Simulation summary

Task: estimate the DFT (LDA) result for a (111) superlattice of perovskite SrZrO3 and BaZrO3 (3 and 1 cation planes in turn, stress-free, space group P21, pseudocubic axes a ≤ b ≤ c) (remark: not checked against measurements).
Answer: average a-axis polar displacement of zirconium atoms 0.000 Å, average b-axis polar displacement of zirconium atoms 0.005 Å and c component of the average Zr polar displacement 0.005 Å

Task: estimate the r²SCAN+rVV10 result for perovskite SrZrO3 with 1 C for Zr in 8 formula units (stress-free, space group P1, pseudocubic axes a ≤ b ≤ c) (remark: not checked against measurements; includes local shifts around the defects).
Answer: average a-axis polar displacement of zirconium atoms 0.038 Å, average b-axis polar displacement of zirconium atoms 0.030 Å, c component of the average Zr polar displacement 0.056 Å and polarization estimated from nominal ionic charges 24.0 μC/cm2